{"formula": "ordered CdS₀.₅Se₀.₅", "sg": "I4̄2d, tetragonal", "xc": "r2SCAN+D4", "volume [Å³/atom]": 26.7}
{"formula": "CaCl2-type PtO₂", "xc": "SevenNet-l3i5 (machine-learned potential)", "volume [Å³/atom]": 11.2}
{"formula": "Mn2SiGe", "sg": "P21", "xc": "PBEsol", "volume [Å³/atom]": 11.8}
{"formula": "Hf₄CN", "sg": "I4₁md, tetragonal", "xc": "PET-OMat-S (machine-learned potential)", "volume [Å³/atom]": 15.9}
{"formula": "Cu₂AgAuGa₄O₈", "sg": "C2/m, monoclinic", "xc": "HSE06", "volume [Å³/atom]": 11.5}
{"formula": "LaCu2AsP", "sg": "Cmcm", "xc": "r2SCAN", "volume [Å³/atom]": 17.9}
{"formula": "MgZn₂SSe₂", "sg": "P3m1, trigonal", "xc": "PBEsol", "volume [Å³/atom]": 22.4}
{"formula": "Hf3TiNi4Si4", "sg": "P-43m", "xc": "MACE-MPA-0 (machine-learned potential)", "volume [Å³/atom]": 15.6}
{"formula": "Ni₃Cu₄", "sg": "C2/m, monoclinic", "xc": "MEAM (force field)", "volume [Å³/atom]": 11.7}
{"formula": "RbCl2", "sg": "I4/mmm", "xc": "r2SCAN", "volume [Å³/atom]": 35.3}
{"formula": "In4Si", "sg": "P-1", "xc": "r2SCAN", "volume [Å³/atom]": 25.2}
{"formula": "ordered Sr₂Mg₀.₅Zn₀.₅SbAs", "sg": "Cm, monoclinic", "xc": "HSE06", "volume [Å³/atom]": 30.6}
{"formula": "La3YN4", "sg": "Pm-3m", "xc": "PET-OMat-S (machine-learned potential)", "volume [Å³/atom]": 17.8}
{"formula": "YSc2In2N5", "sg": "C2/m", "xc": "r2SCAN", "volume [Å³/atom]": 12.6}
{"formula": "CrCo₂", "sg": "P2₁/m, monoclinic", "xc": "PBEsol", "volume [Å³/atom]": 10.2}
{"formula": "Au₄In₂SnSb", "sg": "Pmm2, orthorhombic", "xc": "PET-OMat-S (machine-learned potential)", "volume [Å³/atom]": 22.5}